Calculated properties

reaction tmeda* → CH3N(CH3)CH2CHN(CH3)CH3* + H* on Al/Co-terminated CoAl(110), tmeda: tetramethylethylenediamine by harmonic transition-state theory on RPBE//rev-vdW-DF2 (remark: the barrier may be too low, as DFT didn't follow the whole path) => log10 of the reverse rate constant in s⁻¹ at 300 °C, per site at unit coverages 4.9, log10 of the reaction probability per gas-surface collision at 300 °C -13.6
low-density a-InGaZnO$_4$ model with ρ = 4.75 g·cm⁻³, O atom (bonded to 2 In and 1 Ga; 3.69 Å from the defect) at interstitial H (charge +1; as a hydroxyl; nearest metals In at 2.6 Å, In at 2.6 Å, Zn at 3.7 Å, Zn at 3.7 Å and Zn at 3.8 Å) by r2SCAN (remark: not checked against measurements; a learned potential made the glass; without the cell's charged background, about 0.2 eV higher per unit of positive charge; with the core hole its sign may differ) => initial-state O 1s core-level binding energy shift relative to the O average in the defect-free film 0.66 eV, initial-state O 1s core-level binding energy shift relative to the same atom in the defect-free structure 0.20 eV
Ni (#225), Ag solute atom at the (111) surface, (557) vicinal, no reconstruction, ⟨110⟩/{100} steps, terrace width 12.0 Å, Ag terrace adatom (fcc hollow), Ag–Ag separation 7.3 Å along the step direction by PBEsol => magnetic moment on the Ag atom 0.0 μB
InP (F-43m) with Bi replacing 3.12% of the P atoms (6.1×10²⁰ cm⁻³), regular array of uncharged dopant atoms, r2SCAN+rVV10-optimized cell of the undoped host, spin-orbit effects omitted by TASK on r2SCAN geometries (remark: the same calculation in HSE06 missed its lab check) => calculated change in the gap between the host-like VBM and CBM on doping -0.130 eV
β-Si3N4(0001) with 6.0 NH2 and 6.0 NH per nm², reaction N-Hf(NEtMe)3* + NH3 + NH3 → N-Hf(NH2)(NEtMe)2* + HNEtMe + NH3 (co-reactant's ligand exchange; following N-H* + Hf(NEtMe)4 → N-Hf(NEtMe)3* + HNEtMe; the grafted Hf is bonded to one NH and one NH2 of the surface), 1.50 nm² cell by rev-vdW-DF2//r2SCAN+rVV10 (remark: not checked against measurements) => joint adsorption energy of the two molecules in the pre-reaction state, bound if negative -0.82 eV, reaction energy from separated reactants to separated products 0.22 eV, E(separated products, best site found) − E(separated reactants) -0.13 eV, reaction energy to the adsorbed product state, referenced to the separated reactants, before desorption -0.39 eV, E(both gaseous products desorbed) − E(both adsorbed) 0.61 eV
(0001) surface of fluorinated α-Al$_2$O$_3$, 15.3 F atoms/nm², reaction Al(OCH3)3* → Al vacancy + Al(OCH3)3(g) at a top Al atom (originally bonded to 3 O and 3 F), 1.37 nm² supercell by RPBE//r2SCAN+rVV10 (remark: not checked against measurements; a state may be metastable) => E$_{des}$ of the etch product 1.93 eV
RuTi (#221), vacancy-mediated migration of molybdenum, substitutional on the Ti site, paired with a Ti vacancy, chemical potentials limited by the elemental phases or spontaneous vacancy formation, competing compounds neglected by optB86b-vdW on r2SCAN geometries (remark: the same calculation in r2SCAN missed its lab check; diffusion in real samples may be far faster) => activation energy for diffusion including vacancy formation in the ruthenium-rich limit 4.84 eV, activation energy for diffusion including vacancy formation in the titanium-rich limit 6.37 eV
amorphous phase of In-Ga-Zn-O with 1:2:1 cation stoichiometry, O atom (bonded to 3 Ga; 3.71 Å from the defect) at interstitial H (charge -1; as a hydroxyl; nearest metals Ga at 2.4 Å, Zn at 2.5 Å, Zn at 2.5 Å, In at 2.6 Å and Ga at 2.8 Å) by r2SCAN (remark: such values missed their lab check; a learned potential made the glass; metals trap two of the electrons, and in HSE06 such forms are almost never as stable as charge +1) => nuclear quadrupole coupling constant C_Q of ¹⁷O 5.22 MHz, quadrupole asymmetry parameter η 0.28